- MgSnPbBr6 [P312]: LDA+SOC effective mass of electrons 0.33 m_e
- TiW₃ [Fm3̄m, No. 225]: vdW-DF-cx (remark: doubtful: it includes the strain energy of another functional's geometry) E_f -0.1 eV/atom
- Na₆AsPS₄Se₄ [P1, No. 1]: PET-OMAD-S (machine-learned potential) bulk modulus B 24 GPa
- In3GaTe2Se2 [P3m1]: PBE+D3(BJ) calculated electronic gap between occupied and empty levels 0.181 eV
- LiAg3Pd2H4 [Amm2], (010) surface, 6.9 Å film: r2SCAN meta-GGA near-Fermi-level density of states (DOS, window half-width ≈ 0.2 eV) 0.130 states/eV per atom
- M'-yttrium tantalate (010) [P2/c, No. 13], 5.5 Å slab: SevenNet-l3i5+D3(BJ) (machine-learned potential) E_surf 0.8 J/m^2
- ordered Hf₀.₅Ti₀.₅Si₂ (001) [C2/m, No. 12], 12.8 Å slab: DFT-LDA electron work function 4.7 eV
- LaNi₂P₂ (100) [I4/mmm, No. 139], 7.9 Å slab: DFT-LDA electron work function 4.1 eV
- NaCl-type cadmium sulfide (001), 8.1 Å slab: DFT (PBE) (remark: doubtful: it includes the strain energy of another functional's geometry) E_surf 0.2 J/m^2
- 2H-tin disulfide, two-dimensional (2D) nanosheet, layer count 2: DFT-LDA direction-averaged hole mass mh (harmonic mean) 0.435 m_e
- Fe₃Co₂Al (110) [P4/mmm, No. 123], 5.9 Å slab: DFT (PBEsol) mean NN distance 2.391 Å, film thickness t from the outermost nuclear positions 4.288 Å, smallest interatomic separation 2.348 Å
- Fe₃Ni₄ (001) [C2/m, No. 12], 5.8 Å slab: DFT (PBE) mean NN distance 2.424 Å, film thickness t from the outermost nuclear positions 4.728 Å, smallest interatomic separation 2.413 Å
- CoNiSi₂ (110) [Pmm2, No. 25], 8.7 Å slab: DFT (PBE) net spin moment 0.0 μB per atom
- Al4AsSb3 [R3m], (11-20) surface, 8.5 Å film: PBE+D3(BJ) (remark: doubtful: it includes the strain energy of another functional's geometry) E_surf 0.7 J/m^2
- Co₂ZrSi₂ (100) [I4/mmm, No. 139], 5.6 Å slab: vdW-DF-cx electron work function 4.3 eV
- HfZrN₂O [Cm, No. 8]: r2SCAN meta-GGA E_f -2.5 eV/atom
- TaW₂ (001) [Fmmm, No. 69], 20.2 Å slab: DFT (PBEsol) mean NN distance 2.719 Å, film thickness t from the outermost nuclear positions 17.93 Å, smallest interatomic separation 2.705 Å
- SrCaTi₂O₆ [I4̄2m, No. 121]: r²SCAN+D3(BJ)-ATM average volume per atom 11 Å³ per atom
- Zr2Rh [I4/mcm], neutral Zr-on-Rh antisite, 24-atom cell, Rh-rich: DFT (PBEsol) defect formation energy 3.7 eV
- baddeleyite-type TaNO (001), 10.2 Å slab: rSCAN electron affinity 5.1 eV
- Mo₃NiB₃ [Cmcm, No. 63]: PW91 (remark: doubtful: it includes the strain energy of another functional's geometry) E_f -0.5 eV/atom
- ilmenite cadmium metastannate (112̄0) [R3̄, No. 148], 5.5 Å slab: DFT (PBEsol) calculated minimum vertical band gap 1.398 eV; vs experiment: bulk CdSnO3 (ilmenite, R-3): band gap = 3.07 eV
- CoAl₂ [I4/mmm, No. 139]: r2SCAN meta-GGA lowest zone-center optical phonon frequency (negative if imaginary) 241.6 1/cm
- VMnP (100) [P4/nmm, No. 129], 3.5 Å slab: PET-OMat-S (machine-learned potential) E_surf 2.1 J/m^2